Calculations on a pair made of a titanium dopant on a zirconium site and a hafnium dopant on a zirconium site (Ti_Zr–Hf_Zr) in monoclinic ZrO2 (P21/c) (charge -1, spin 1/2, about C1 symmetry, nucleus: Zr with 7 O at 2.06 to 2.29 Å, 3.43 Å from the atom with the most spin) with HSE06 (remark: hardly checked against measurements for such a metal; the isotropic part is numerically unsure by about 3 MHz; the isotropic part lacks core polarization) yield an isotropic ⁹¹Zr hyperfine coupling a of -4.22 MHz.